Crystal; Case; Method; Number of broken back bonds in the cell
diamond(100)-(2×1), with one H on each dimer atom, after replacing 4.0 H per nm² by Cl; A = 1.01 nm² per surface cell; r2SCAN+rVV10; 0